* VBr₂Cl in Cmcm, No. 63: r2SCAN+U+rVV10 shifted to the HSE06 gap refractive index at long wavelengths 2.04, electronic permittivity 4.15, refractive index at 589 nm 2.13, birefringence at long wavelengths 0.191, birefringence at 589 nm 0.226, onset of direct absorption at 1 per μm 2.84 eV
* NaPu2F8 in P-1: r2SCAN+U nearest neighbours (Pu–F) 2.28 Å, nearest neighbours (Na–F) 2.31 Å
* Y₂CoSn₆ in Cmmm, No. 65: DFT-r2SCAN interband ε2 (3 eV) 18, interband ε2 (5 eV) 8.0
* Mo₅Rh₆Pd in Immm, No. 71: DFT-r2SCAN electrons per atom (filled shells, Mo 4d) 5.1, band centre from the Fermi level (filled shells, Mo 4d) -2.95 eV, electrons per atom (filled shells, Rh 4d) 8.2, band centre from the Fermi level (filled shells, Rh 4d) -3.21 eV, electrons per atom (filled shells, Pd 4d) 9.1, band centre from the Fermi level (filled shells, Pd 4d) -3.63 eV
* LaYRhPt in Amm2: DFT-r2SCAN (remark: metallic, and in good metals electrons carry most of the heat) electronic thermal conductivity by Wiedemann Franz at 300 K 35 W/(m K), bulk over shear modulus 3.51, longitudinal sound speed 3.71 km/s, transverse sound speed 1.69 km/s, mean sound speed 1.90 km/s, Debye temperature 199 K, minimum lattice thermal conductivity 0.49 W/(m K)
* Sc₇HfZr₄ in P2/m, No. 10: DFT-r2SCAN calculated band gap 0.00 eV
* Zr4Ga3Ge in Pmm2: DFT-r2SCAN (remark: metallic, and in good metals electrons carry most of the heat) bulk over shear modulus 1.57, longitudinal sound speed 5.75 km/s, transverse sound speed 3.38 km/s, mean sound speed 3.74 km/s, Debye temperature 417 K, minimum lattice thermal conductivity 0.97 W/(m K)
* C₁₅H₁₁BF₂N₂ in C2/c, No. 15: r2SCAN+rVV10 mean Bader charge (C) 0.10 e, mean Bader charge (H) 0.08 e, mean Bader charge (B) 2.43 e, mean Bader charge (N) -1.54 e, mean Bader charge (F) -0.86 e
* CaMnAs₂O₇ in P2₁/c, No. 14: r2SCAN+U volume 13.9 Å³ per atom
* Ba2PuZrO6 in Fm-3m: DFT-r2SCAN energy above hull 28 meV/atom, cohesive energy 6.45 eV/atom, density 7.38 g/cm³, formation energy with spin-orbit coupling -3.459 eV/atom
* TlTi2Cl6 in C2/m: DFT-HSE06 calculated band gap 0.99 eV
* LaNi₂SnSb in P4/nmm, No. 129: DFT-r2SCAN wavelength (dip in reflectance) 420 nm, reflectance (dip in reflectance) 37 %